Calculated properties

bare Si(100), with buckled dimers (p(2×2)), surface Si atom (bonded to 3 Si, and to S of the adsorbate; 0.3 Å below the adsorbate-free surface's top heavy atom) beside reacted EtSH (split into C2H5S (on Si) and H (on Si)), coverage 0.85 per nm² by r2SCAN+rVV10 (remark: other products may be lower) → shortest bond length Si-Si 2.35 Å, longest bond length Si-Si 2.41 Å, bond length Si-S (to the adsorbate) 2.14 Å
copper at the coincidence-lattice interface of aluminum (111) with the titanium-terminated (111) face of TiN, A = 0.90 nm² per solute, coincidence lattice of 13:12 surface meshes, azimuthal rotation 16.1°, TiN strained by -1.7% and -1.7% by RPBE (remark: the same calculation in r2SCAN missed its lab check; an idealized interface, with no sites tried inside the TiN; the fracture surfaces are metastable; a lower, rearranged form isn't counted; the conductor would break within itself first) → Rice-Wang change in the work of separation per solute atom (negative if embrittling) (solute on the TiN fracture surface) 0.22 eV
4H-SiC(0001), with one H on each top Si atom, after replacing 12.2 H per nm² by F, removal of one surface atom as SiF(g), cell area 0.98 nm² by rev-vdW-DF2//r2SCAN+rVV10 (remark: not checked against measurements; a rebuilt layer, which a real surface needn't reach; an upper bound; on the hexagonally stacked one of this polytype's two terraces) → removal energy (at the easiest site found, with any ligands taken from the surface) 9.26 eV
isolated neutral S–Pb atom pair, lowest-energy electronic solution found, vs. two non-interacting atoms by scalar-relativistic ωB97M-V (remark: not checked against measurements; lacks spin-orbit coupling, which matters here) → interaction energy (1 Å apart) 154.5 eV, interaction energy (1.1 Å apart) 100.6 eV, interaction energy (1.2 Å apart) 66.06 eV, interaction energy (1.3 Å apart) 42.99 eV, interaction energy (1.4 Å apart) 27.19 eV, interaction energy (1.5 Å apart) 16.25 eV
gas-phase dissociative ionization e⁻ + InMe2(NEtMe) → InMe2 + NEtMe⁺ (rearranged) + 2 e⁻ by PBE0-D3(BJ)//ωB97X-D3(BJ) (remark: not checked against measurements) → thermochemical threshold energy at 0 K 7.79 eV
amorphous InGaZnO4, Ga atom (with a share of the trapped electrons; neighbours O at 1.92, 1.96 and 1.97 Å; nearest metal Zn at 2.46 Å; 2.87 Å from the defect) at an O vacancy holding one H (charge -1; as H on metal; the missing O was bonded to 1 In, 2 Ga and 1 Zn; nearest metals Zn at 1.8 Å, Ga at 2.2 Å, Ga at 2.4 Å, In at 2.5 Å and Ga at 2.9 Å) by r2SCAN ΔSCF (remark: not checked against measurements; a learned potential made the glass; it may ionize in a larger cell; metals trap two of the electrons, and in HSE06 such forms are almost never as stable as charge +1; includes a lasting rearrangement of the glass; without the cell's charged background, about 0.2 eV higher per unit of positive charge) → core-level Ga 2p binding-energy shift (relative to its element's mean in the defect-free film) -0.29 eV
isolated neutral N–Bi atom pair, spin treatment: unrestricted, state: lowest found by scalar-relativistic r2SCAN → expectation value of S² (1.8 Å apart) 0.00, expectation value of S² (2 Å apart) 0.67
OH-covered monoclinic HfO2(-111) (2.3 terminal OH nm⁻², 2.3 bridging OH nm⁻²), band of the S-C stretch of CH2 bonded to C and S (mixed with the rock of CH3 bonded to C; skeletal bend at Hf bonded to six O and S; one mode per cell) at the reacting site after the step OH* + EtSH → SEt* + H2O, simulation cell of 1.3 nm² by PBEsol (remark: the product may have lower forms) → mean length of the stretching bonds 1.826 Å